MnTi₄ (I4/m) | GGA-PBEsol | D(E) averaged from about 0.2 eV below to about 0.2 eV above E_F 1.184 states/eV per atom | arithmetic mean of the Voigt and Reuss shear moduli 50.03 GPa | Young's modulus (Voigt–Reuss–Hill average) 133.5 GPa | C11 202.1 GPa | C12 103.1 GPa | C13 82.42 GPa